First-principles data

Q: What does r2SCAN+rVV10 give for an O dangling bond (backed by one Hf) with added H near the interface of amorphous HfO2 on monolayer WSe2 (1.3 Å into the amorphous HfO2 from interface 1) (remark: one site in one model; shallow levels aren't counted; a lower structure may be missing)?
A: The stable charge state across the band gap of monolayer WSe2 is 0.00 e.

Q: What does r2SCAN+rVV10 give for a dangling O bond (O bonded to only one Al) near the amorphous Al2O3/single-layer WSe2 interface (1.2 Å from interface 2 on the amorphous Al2O3 side) (remark: one site in one model; shallow levels aren't counted; the defect moves or rebonds away from this site)?
A: The stable charge state across the band gap of monolayer WSe2 is -1 e.